Computed values

r2SCAN+rVV10 predicts that tetragonal LaBiS (P4/nmm) has an E_f of -1.7 eV/atom.

r²SCAN predicts that NaCu5Cd2Ga4 (P4/mbm) has an E_f of 0.0 eV/atom.

r²SCAN gives cubic NiGaSi (F4̄3m) an E_f of -0.4 eV/atom.

r²SCAN predicts that monoclinic NbB₃ (C2/c) has an E_f of -0.5 eV/atom.